[r²SCAN+rVV10] Zn5Te4Se (I-4), (210) surface: surface energy = 0.46 J/m²
[r²SCAN+rVV10] cubic YB12 (yttrium dodecaboride) (Fm-3m), (331) slab: surface energy = 3.05 J/m²
[r2SCAN] cubic Ca3Os4Ge4(100) (I-43m): surface energy = 1.68 J/m²
[r2SCAN] L12 Fe3Ge(221): surface energy = 1.97 J/m²
[r2SCAN] orthorhombic Tl2Cu2SnS4(010) (Ibam): surface energy = 0.24 J/m²
[r2SCAN] tetragonal Ni4AuAl3(113) (P4/mmm), non-spin-polarized (remark: perhaps lowered by a distortion): surface energy = 1.82 J/m²
[r2SCAN] La8Ir24AuGa15 (Cmm2), (001) surface: surface energy = 1.75 J/m²
[r²SCAN+rVV10] orthorhombic Zr4GaC2(131) (Cmcm): surface energy = 2.27 J/m²
[r2SCAN] rhombohedral Al2CS(0001) (R-3m): surface energy = 0.03 J/m²
[r2SCAN] monoclinic Hg12Cd11CrO24(010) (C2/m): surface energy = 0.58 J/m²
[r2SCAN] orthorhombic MgCoGe2(001) (Cmcm), non-spin-polarized: surface energy = 0.99 J/m²
[r2SCAN] monoclinic YCu2O4(001) (C2/c): surface energy = 1.66 J/m²
[LDA] orthorhombic LiRu3Al4(010) (Pmmm): surface energy = 2.05 J/m²
[r²SCAN+rVV10] NbSe (P63/mmc), (10-12) surface: surface energy = 0.68 J/m²
[r2SCAN] orthorhombic YNbN2(102) (Pnma): surface energy = 1.92 J/m²
[r2SCAN] orthorhombic AuSi(015) (Imma) (remark: perhaps lowered by a distortion): surface energy = 0.31 J/m²
[r²SCAN+rVV10] Sc3TlN (Pm-3m), (111) surface: surface energy = 1.96 J/m²
[r2SCAN] cubic V3Te(210) (Pm-3n): surface energy = 2.01 J/m²
[r2SCAN] orthorhombic VFeAs2(111) (Pbcn): surface energy = 1.21 J/m²
[r2SCAN] cubic ScIr7(111) (Fm-3m): surface energy = 2.37 J/m²
[PBEsol] C40 tantalum digermanide(11-21): surface energy = 1.64 J/m²
[r2SCAN] triclinic NaBi4Cu3W8O32(1-10) (P-1): surface energy = 0.51 J/m²
[r2SCAN] Zr3InC2 MAX phase(0001): surface energy = 1.72 J/m²
[r2SCAN] tetragonal ZrPt2Si2(112) (I4/mmm): surface energy = 1.40 J/m²
[r2SCAN] hexagonal Cu7Si(30-31) (P-6m2): surface energy = 1.57 J/m²
[r2SCAN] Cd2SeS (P-4m2), (110) surface: surface energy = 0.53 J/m²
[r2SCAN] Bi11AsF36 (C2), (110) surface (remark: perhaps lowered by a distortion): surface energy = 0.38 J/m²
[r²SCAN+rVV10] monoclinic lithium metazirconate(110): surface energy = 1.17 J/m²
[r2SCAN] tetragonal ThFeIr2(111) (P4/mmm): surface energy = 1.40 J/m²
[r2SCAN] cubic Sm3Ni6Ga2(110) (Im-3m), non-spin-polarized: surface energy = 1.31 J/m²
[r²SCAN+rVV10] rhombohedral SmInS3(0001) (R3c): surface energy = 0.47 J/m²
[r2SCAN] triclinic Y3InO6(031) (P1): surface energy = 1.34 J/m²